Computed values

epsilon-FeSi-type nickel monosilicide, neutral nickel vacancy defect, simulation box of 32 atoms
functional: DFT (LDA)
density of states within about 0.4 eV of the Fermi level: 0.381 states/eV per atom

CdPb₃S₄ (R3̄m, rhombohedral)
functional: PET-OMat-S (machine-learned potential)
volume: 25 Å³/atom